Within HSE06+D3, trigonal Ag₂MnTeO₆ (P-31c) is found to have a calculated band gap of 2.36 eV.
Within r2SCAN, the point defect Hᵢ in tetragonal CaYPt₂ (P4/mmm) is found to have a binding energy of one added H atom of 0.38 eV, a volume that one added H atom takes up of 3.0 Å³ and a change of the cell's net moment with one H atom added of 0.00 μB.